Computed values

V_O + Cl near the interface of a-SiO2 on a-InGaZnO4 (model 2), distance from interface 1 into the amorphous InGaZnO4: 2.3 Å
functional: r2SCAN
remark: one site in one model; shallow levels aren't counted
charge state stable throughout the band gap of amorphous InGaZnO4: 1 e

interstitial H near the a-Al2O3/a-InGaZnO4 interface, 4.7 Å deep in the amorphous InGaZnO4 measured from interface #1, number of bonds: 1 to O for charge +1 e, 1 to In and 1 to Zn for charge -1 e
functional: TASK
remark: one site in one model; shallow levels aren't counted; includes a wider rearrangement of the stack
charge state stable throughout the band gap of amorphous InGaZnO4: 1 e